[DFT-PBEsol] GaZn5 (P-6m2), -4.5% uniaxial strain along [1-100]: volume = 14.6 Å³/atom
[PET-OMat-S (machine-learned potential)] C2NbTa (Cm), +1% uniaxial strain along [001]: energy relative to the unstrained cell = 1.398 meV/atom, uniaxial stress, positive in tension = 3.882 GPa